Calculated properties

trigonal Ta2ZrMoP4 (P3m1) by LDA => calculated bandgap 0.00 eV